a shorted capacitor of polar (Pca21) ZrO2 (001) between Ir(110) electrodes, 8 cation planes thick, fcc Ir strained to fit the film, abrupt single-domain model, polarization counted from cubic fluorite, polarized from bottom to top, with one O moved from the film's outermost layer into the electrode at the top interface, one per 80 Å², neutral cell | r2SCAN+rVV10 (remark: this method missed its lab check; an electrode reconstructed; the defect may be spread over several sites; includes a change in the film far from the defect; includes a slide or shear of the stack) | energy to move that O into the electrode: 4.32 eV